a-InGaZnO4 cooled at a rate of 270 × 10¹² K/s, H atom (of a hydroxyl; nearest O at 0.982 and 2.33 Å; its O has Ga at 1.93 Å (which has 4 O), Ga at 2.05 Å (5 O), In at 2.57 Å (5 O)) at interstitial H (charge +1; as a hydroxyl; nearest metals Ga at 2.3 Å, Ga at 2.5 Å, In at 3.2 Å, Ga at 3.4 Å and In at 3.5 Å) | LAK on r2SCAN geometries (remark: such values missed their lab check, which had only other elements; a learned potential made the glass; includes a lasting rearrangement of the glass) | NQCC C_Q for ²H: 0.250 MHz | EFG tensor asymmetry: 0.07